DFT results

dielectric-dependent PBE0 gives a-GeO1.71N0.19/GaN (remark: a learned potential made the glass) a calculated Eg of the dielectric of 5.841 eV.
dielectric-dependent PBE0 predicts that a-Al0.8P0.2O1.7/Si (remark: a learned potential made the glass; this method failed its lab check) has a calculated Eg of the dielectric of 8.116 eV.
dielectric-dependent PBE0 predicts that a-Zr0.8Ge0.2O2/4H-SiC (remark: a learned potential made the glass) has a calculated Eg of the dielectric of 5.845 eV.
dielectric-dependent PBE0 predicts that a-Y0.6Nb0.4O1.16N0.5/GaN (remark: a learned potential made the glass) has a calculated Eg of the dielectric of 4.058 eV.
dielectric-dependent PBE0 gives a-Al0.5Si0.5O0.7N0.7/GaN (remark: a learned potential made the glass) a calculated Eg of the dielectric of 5.856 eV.
dielectric-dependent PBE0 predicts that a-BLaO3/4H-SiC (remark: a learned potential made the glass) has a calculated Eg of the dielectric of 6.772 eV.
dielectric-dependent PBE0 predicts that amorphous Al0.6Si0.4O1.7 on monolayer MoS2 (remark: a learned potential made the glass; this method failed its lab check) has a calculated Eg of the dielectric of 8.139 eV.
dielectric-dependent PBE0 predicts that a-Y0.6Al0.4O1.09N0.27/GaN (remark: a learned potential made the glass) has a calculated Eg of the dielectric of 4.723 eV.
dielectric-dependent PBE0 gives a-AlO1.29N0.14/single-layer MoTe2 (remark: a learned potential made the glass; this method failed its lab check) a calculated Eg of the dielectric of 6.480 eV.
dielectric-dependent PBE0 gives a-In2O3/single-layer MoS2 (remark: a learned potential made the glass; this method failed its lab check) a calculated Eg of the dielectric of 2.353 eV.
dielectric-dependent PBE0 gives a-Ti2Y2O7/GaN (remark: a learned potential made the glass) a calculated Eg of the dielectric of 5.222 eV.
dielectric-dependent PBE0 predicts that a-Nb0.8Hf0.2O2.4/Ge (remark: a learned potential made the glass; this method failed its lab check) has a calculated Eg of the dielectric of 5.138 eV.
dielectric-dependent PBE0 predicts that a-Al0.8Ga0.2O1.5/GaN (remark: a learned potential made the glass) has a calculated Eg of the dielectric of 6.601 eV.
dielectric-dependent PBE0 predicts that a-Hf0.9Si0.1O2/Ga2AsP (remark: a learned potential made the glass; this method failed its lab check) has a calculated Eg of the dielectric of 6.479 eV.
dielectric-dependent PBE0 predicts that a-Zn0.9Ta0.1O0.7N0.3/GaN (remark: a learned potential made the glass) has a calculated Eg of the dielectric of 2.599 eV.
dielectric-dependent PBE0 predicts that amorphous Hf0.8Ta0.2O1.28N0.55 on 4H-SiC (remark: a learned potential made the glass) has a calculated Eg of the dielectric of 4.112 eV.
dielectric-dependent PBE0 predicts that a-HfO2/single-layer MoTe2 (remark: a learned potential made the glass; this method failed its lab check) has a calculated Eg of the dielectric of 6.232 eV.
dielectric-dependent PBE0 predicts that a-Al0.5Si0.5O1.27N0.32/InAlAs2 (remark: a learned potential made the glass; this method failed its lab check) has a calculated Eg of the dielectric of 6.894 eV.
dielectric-dependent PBE0 gives a-Mg0.7Ti0.3O1.3/GaN (remark: a learned potential made the glass) a calculated Eg of the dielectric of 5.849 eV.
dielectric-dependent PBE0 gives a-DyO1.09N0.27/GaN (remark: a learned potential made the glass; 4f levels left out) a calculated Eg of the dielectric of 3.726 eV.
dielectric-dependent PBE0 gives a-Si0.8Hf0.2O1.71N0.19/GaN (remark: a learned potential made the glass) a calculated Eg of the dielectric of 7.558 eV.
dielectric-dependent PBE0 predicts that amorphous Mg0.7Sc0.3O1.15 on monolayer WSe2 (remark: a learned potential made the glass; this method failed its lab check) has a calculated Eg of the dielectric of 5.808 eV.
dielectric-dependent PBE0 gives a-Hf2Tb2O7/single-layer MoS2 (remark: a learned potential made the glass; this method failed its lab check; 4f levels left out) a calculated Eg of the dielectric of 6.013 eV.
dielectric-dependent PBE0 gives a-Al0.7Ca0.3O1.35/SiGe3 (remark: a learned potential made the glass; this method failed its lab check) a calculated Eg of the dielectric of 6.869 eV.